Computed values

DFT-HSE06 gives CoCuAl2 (Pmc21) a formation energy of -0.18 eV per atom.

TASK predicts that Mg6S5Se (P-3m1) has a hole mass (harmonic mean over directions) of 0.583 m_e.

r²SCAN+D3(BJ) gives C$_4$N$_6$ (Cmce) (at 6 GPa) a longest distance from C to its first shell of neighbours of 1.414 Å and a change in volume of -21.12 %.

DFT-r2SCAN predicts that W2GaC (P63/mmc) (at 1.5 GPa) has a volume of 13.2 Å³ per atom.

DFT-PBEsol gives B3 beryllium sulfide ((111) biaxial strain, ε = -1.5%) (remark: without LO-TO splitting) a highest zone-center phonon frequency of 600 cm⁻¹.

DFT-HSE06 predicts that ordered Mg$_{0.25}$Cd$_{0.5}$Zn$_{0.25}$O (R3m) has a lowest optical phonon at the zone centre (negative if imaginary) of 38.11 cm⁻¹.

DFT-HSE06 predicts that ordered Cd$_{0.8}$Hg$_{0.2}$S$_{0.8}$Te$_{0.2}$ (Imm2) ((001) biaxial strain, ε = -1%) has a longest distance from S to its first shell of neighbours of 2.573 Å and a strain normal to the (001) plane of 1.434 %.

HISS gives V2Tl (I4/mmm) (on the lattice of Nb2Tl) a calculated band gap of 0.00 eV.

DFT-PBEsol predicts that LiMgSeI (R3m) (remark: without LO-TO splitting) has a highest zone-center phonon frequency of 384 cm⁻¹.

HSE06+D3 predicts that Ag$_2$SnBr$_6$ (R$\bar{3}$) (at 4 GPa) has a density of 5.977 g/cm³, a mean distance to the nearest neighbour of 2.615 Å and a mean distance from the Ag site to its 3 nearest neighbours of 2.695 Å.

DFT-PBEsol gives BaNi$_3$ (R$\bar{3}$m) (uniaxially strained by +2% along [0001]) a density of states within about 0.2 eV of the Fermi level of 0.950 states/eV per atom, a mean Fermi velocity of 2.706 10⁵ m/s, an energy relative to the unstrained cell of 2.897 meV/atom and a uniaxial stress, positive in tension of 2.449 GPa.

DFT-r2SCAN predicts that ordered Ta$_{0.5}$Nb$_{0.5}$P (Pmm2) ((010) biaxial strain, ε = -0.75%) has a lattice constant a of 3.306 Å, a lattice constant b of 3.351 Å, a lattice constant c of 11.34 Å, a density of 8.874 g/cm³, a mean distance to the nearest neighbour of 2.523 Å and a shortest distance from Ta to its first shell of neighbours of 2.514 Å.